Computed values

Crystal  Symmetry  Case  Method  Remark  Result
Sn5GaMn6Hf  P-6m2, no. 187  -  r2SCAN meta-GGA  -  compression modulus 69 GPa
InMg2CuSe4  Pmn21, no. 31  -  r2SCAN meta-GGA  -  shear modulus G 19 GPa; Young's modulus E 52 GPa
AlFeO3  R-3, no. 148  -  r²SCAN+U  without scattering by spins  lattice thermal conductivity along the a axis at 300 K from the Boltzmann transport equation with r2SCAN+U 16.46 W m⁻¹ K⁻¹; lattice thermal conductivity along the b axis at 300 K (BTE, r2SCAN+U) 16.46 W m⁻¹ K⁻¹; lattice thermal conductivity along the c axis at 300 K (BTE, r2SCAN+U) 16.98 W m⁻¹ K⁻¹; lattice thermal conductivity along the most conductive direction at 300 K (BTE, r2SCAN+U) 16.98 W m⁻¹ K⁻¹; directionally averaged isotopically pure lattice thermal conductivity κ_lat at 300 K from the Boltzmann transport equation with r²SCAN+U 16.68 W m⁻¹ K⁻¹
NiY5S4  C2/m, no. 12  (001)-oriented surface, treated as non-magnetic  r2SCAN meta-GGA  -  surface formation energy 1.03 J/m^2
ThCu3  Cmcm  -  r²SCAN, for the best-conducting or the mean polarisation  above a zero of ε1 at 4.75 eV that is too damped to count  first plasmon energy Ep (best-conducting or mean polarisation) 13.93 eV
1T-PtSe2  -  -  Boltzmann equation in r²SCAN+rVV10  relaxed again to a c axis 11% longer than its try's  off-diagonal fraction κOD/κL at 300 K (BTE, r2SCAN) 0.00 %; r2SCAN BTE mode-averaged phonon linewidth normalized by frequency at 300 K 0.30 %
Lu2CaO4  Cmcm, no. 63  -  HSE06 hybrid DFT  -  computed energy gap 4.76 eV
Er2K2B2SeO10  P21/c, no. 14  (100)-oriented surface  r2SCAN meta-GGA  -  surface formation energy 0.72 J/m^2
Zr3SiO8  I-42m, no. 121  -  HSE06 hybrid DFT  -  net spin moment 0.00 μB per atom
CdMg2O3  P-3m1, no. 164  -  strained cells' levels (r²SCAN, without spin-orbit coupling)  -  electron deformation potential 4.0 eV
In3AgAs2Se2  P-4m2, no. 115  -  r²SCAN+rVV10  -  density 5.66 g cm⁻³; energy relative to competing phases 11 meV per atom; crystal binding energy relative to isolated atoms 3.25 eV/atom
YPSe4  P-1, no. 2  -  HSE06 hybrid DFT  -  computed Eg^dir 1.84 eV